DFT (PBEsol) predicts that Ni2PtCo3 (P2/m, monoclinic) (uniaxially strained by +2.25% along [010], zero transverse strain) has a net magnetization of 1.15 μ_B/atom.
v2-sregTM gives Al3Ag3Co (R3m, rhombohedral) a net magnetization of 0.22 μ_B/atom.
HSEsol gives Pt4Co4Ga (I4/mmm) a net magnetization of 1.07 μ_B/atom.
r2SCAN meta-GGA gives Co5Ca (P6/mmm, hexagonal) (remark: doubtful: the cells may be in different spin or electronic states, so their differences needn't come from the stated change) a net magnetization of 1.41 μ_B/atom.
DFT-LDA predicts that Mn2FeS4 (C2/m, monoclinic) has a net magnetization of 0.24 μ_B/atom.
r2SCAN meta-GGA gives GaMn5 (Cmmm, orthorhombic) (+1% (001) biaxial strain) (remark: doubtful) a net magnetization of 0.40 μ_B/atom.
SOGGA predicts that NiSrF4 (Cmcm, orthorhombic) has a net magnetization of 0.33 μ_B/atom.
r2SCAN meta-GGA predicts that Cd2ZnFe3 (P4/mmm, tetragonal) has a net magnetization of 1.36 μ_B/atom.
WC gives Pt2Co3 (P-3m1, trigonal) a net magnetization of 1.08 μ_B/atom.
HSEsol gives GaNi2BiO6 (R3, rhombohedral) (-1.2% (11-20) biaxial strain) a net magnetization of 0.20 μ_B/atom.
DFT (PBEsol) predicts that Ni6Pt5PdCo2Mn2 (Fmm2, orthorhombic) has a net magnetization of 1.06 μ_B/atom.
r2SCAN meta-GGA gives CoPt7 (Fm-3m) (+1% biaxial strain in the (001) plane) (remark: doubtful) a net magnetization of 0.55 μ_B/atom.
HSE06 hybrid DFT predicts that Ru2CoPt4Cu (P4/mmm) (-1.5% biaxial strain in the (001) plane, other dimensions held) has a net magnetization of 0.92 μ_B/atom.
HSE06 hybrid DFT gives ferric iodide (P-31m, trigonal) a net magnetization of 1.25 μ_B/atom.
r2SCAN meta-GGA predicts that CrIBr2 (C2, monoclinic) (ferromagnetic) has a net magnetization of 0.75 μ_B/atom.
DFT (PBEsol) gives Ti5Mo4Co (P4/mmm) a net magnetization of 0.03 μ_B/atom.
DFT-LDA predicts that MnCdS2 (Cm, monoclinic) has a net magnetization of 0.00 μ_B/atom.
DFT (PBEsol) predicts that AlCo3 (Pm-3m) (spins 120° order) has a net magnetization of 0.00 μ_B/atom.
DFT (PBEsol) predicts that Co6PdPt5 (Immm, orthorhombic) (+2.4% (001) biaxial strain) has a net magnetization of 1.12 μ_B/atom.
DFT (PBEsol) gives Mn2CoInN (P4/mmm) (+1% biaxial strain in the (001) plane) a net magnetization of 0.68 μ_B/atom.
LAK gives Co8WTiTa2 (P-4m2, tetragonal) (4 GPa) (remark: doubtful) a net magnetization of 1.09 μ_B/atom.
r2SCAN meta-GGA predicts that CuEuSF (P4/nmm, tetragonal) (ε_[001] = +2%, uniaxial) has a net magnetization of 1.75 μ_B/atom.
DFT (PBEsol) predicts that Co2ZrEr (Fm-3m, cubic) (+3% (110) biaxial strain) has a net magnetization of 0.94 μ_B/atom.
DFT (PBEsol) gives PtNi3Pd8 (P1, triclinic) a net magnetization of 0.45 μ_B/atom.
MS-PBEl predicts that Sr2Mn3Sb2O2 (I4/mmm) (spins ferromagnetic) has a net magnetization of 1.47 μ_B/atom.
v2-sregTM predicts that L12 Fe3Pt (Pm-3m) has a net magnetization of 2.19 μ_B/atom. In the lab, it shows a saturation moment per atom of 2.2 μB (Cu3Au (L1_2) type, ordered, extrapolated to 0 K, magnetization).
MS2 predicts that Al2Fe3Ti (P4/mmm, tetragonal) (-3.6% biaxial (001) strain at constant perpendicular cell length) has a net magnetization of 0.21 μ_B/atom.
SOGGA predicts that GaCr2N (R3m, rhombohedral) (ferromagnetic) has a net magnetization of 0.14 μ_B/atom.
AM05 gives UBi2 (Pnma) a net magnetization of 0.73 μ_B/atom.
HISS predicts that CoFeSi (Pnma, orthorhombic) (+2.4% (010) biaxial strain) has a net magnetization of 1.20 μ_B/atom.
r2SCAN meta-GGA predicts that manganese mononitride (I4/mmm, tetragonal) (+2% biaxial (100) strain at constant perpendicular cell length) has a net magnetization of 0.00 μ_B/atom.
HSE06 hybrid DFT gives Cr2ScGe2 (I4/mmm, tetragonal) (-1.5% (001) biaxial strain) a net magnetization of 0.00 μ_B/atom.